ZnInGaO4 (R3m), Bi on In's site
functional: DFT-r2SCAN
number of unpaired spins in charge state +2: 0.0
number of unpaired spins in charge state +1: 1
number of unpaired spins in charge state 0: 0.0
μ_Bi in the PAW sphere at defect charge state q = +1: 0.12 μ_B